Simulation summary

amorphous SiO<sub>2</sub> with 4.1 OH/nm², reaction [C4H7O2]* + MoCl5 → Cl* + [C4H7O2]MoCl4 at a full inhibitor layer of butanoic acid (bound by nPrCOOH + OH* → C4H7O2* + H2O; 3.4 per nm²), A = 1.45 nm², P = 10 Pa by transition-state theory on rev-vdW-DF2//r2SCAN+rVV10 (remark: not checked against measurements; one patch of a glass that a learned potential made; the separated products may be too high; the slab has a lower form; with estimated vibrations) -> −k<sub>B</sub> d ln k<sub>des</sub>/d(1/T) of the gaseous product at 400 °C 0.90 eV, lg(k<sub>des</sub>/s⁻¹) for gaseous product desorption, T = 400 °C 12.6